DFT results

Mg<sub>4</sub>PbSiO<sub>8</sub> (F-43m), (111) biaxial strain, ε = +3% by GGA-PBEsol → E(ε) − E(0) 15.37 meV atom⁻¹, ⟨σ<sub>∥</sub>⟩ (tension positive) 7.553 GPa